Simulation summary

When F diffusion along the Σ13 (31-40)[0001] symmetric tilt grain boundary in hcp Ru is calculated with RPBE (remark: the same calculation in r2SCAN missed its lab check), the energy of the substitutional F above the most stable state of F there is 0.00 eV, the energy of the pair of substitutional F and a vacancy on Ru sites above the most stable state of F there is 0.86 eV and the energy of the interstitial F above the most stable state of F there is 0.17 eV.
We ran RPBE on F diffusion along a Σ9 symmetric tilt grain boundary in bcc Mo with (114) boundary plane and [1-10] tilt axis (remark: the same calculation in r2SCAN missed its lab check) and found that its energy of the substitutional F above the most stable state of F there is 0.80 eV and its energy of the interstitial F above the most stable state of F there is 0.00 eV.
We ran PBEsol on F diffusion along the coincidence interface between Ru (0001) and the Ti-terminated (111) face of TiN (periodic interface cell with 16:13 surface cells, 13.9° between the lattices, TiN strain 0.3% × 0.3%) (remark: the same calculation in r2SCAN missed its lab check; an idealized interface) and found that its energy of the substitutional F above the most stable state of F there is 0.87 eV, its energy of the pair of substitutional F and a vacancy on Ru sites above the most stable state of F there is 1.53 eV and its energy of the interstitial F above the most stable state of F there is 0.00 eV.